DFT results

Calculations on Cd3S2Se (P3m1) with HSE06@PBE yield a computed band gap Eg of 1.47 eV. With r²SCAN+SOC, we obtain for a two-dimensional structure of HfZrSe₁₀ an electron affinity (EA) of 5.11 eV. Calculations on Mg2SiCO6 (R32) with SevenNet-l3i5+D3(BJ) (machine-learned potential) yield a compression modulus of 72 GPa. Calculations on YScIn₂O₆ (R3, #146) with LDA yield a reciprocal of the direction-averaged inverse hole effective mass of 1.498 m_0.